Simulation summary

PBEsol gives AgTaS$_3$ [Cmcm] (remark: without LO-TO splitting) a highest zone-center phonon of 387 cm-1.
HSE06 predicts that Li$_2$GaRhO$_4$ [P2/m] (remark: without LO-TO splitting) has a highest zone-center phonon of 597 cm-1.
r2SCAN gives Al2PAs [Pmc21] (+1% uniaxial strain along [100]) (remark: without LO-TO splitting) a highest zone-center phonon of 425 cm-1.
PET-OMAD-S (machine-learned potential) predicts that ReB$_2$ [R$\bar{3}$m] (+1.6% biaxial strain in the (10-10) plane, other dimensions held) (remark: without LO-TO splitting) has a highest zone-center phonon of 902 cm-1.